Calculated properties

According to r²SCAN+rVV10, the etch step (*O)SiF3 + HF(g) → *OH + SiF4(g) (HF breaking the last Si-O back bond; once the site has reacted with 2 HF) on amorphous SiO2 with 4.1 F per nm² (at the Si that starts bonded to F at 1.56, F at 1.57, F at 1.57 and O at 1.60 Å, whose 1.60 Å bond breaks, 1.45 nm² cell) (remark: one patch of a glass that a learned potential made; one site of one small amorphous model; the surface is metastable, as it has a lower form; charges from the smooth valence density) has a Bader charge of the reacting O atom at the transition state of -1.56 e, a Bader charge of the reacting Si atom at the transition state of 3.29 e, a Bader charge of the reacting F atom at the transition state of -0.79 e and a Bader charge of the reacting H atom at the transition state of 0.71 e.